r²SCAN-D4//ωB97X-D3(BJ) gives gaseous ZnMe(CH2SiMe3) (name: methyl(trimethylsilylmethyl)zinc) (remark: not checked against measurements) an IP_ad of 8.09 eV.
PBE0-D3(BJ)//ωB97X-D3(BJ) gives gaseous PtI3 (name: platinum triiodide) (remark: not checked against measurements; a ground state's spin is unsure) an adiabatic ionisation energy to the rearranged cation of 8.68 eV.
ωB97M-V//ωB97X-D3(BJ) gives gaseous ZrF4 (name: zirconium tetrafluoride) (remark: not checked against measurements) an IP_ad of 13.81 eV, an electron affinity E(optimized neutral) − E(optimized anion) of 0.55 eV and an anion vertical detachment energy of 1.81 eV.
r²SCAN-D4//ωB97X-D3(BJ) predicts that gaseous AlClBr (name: bromochloroaluminium) has an IP_ad of 7.81 eV.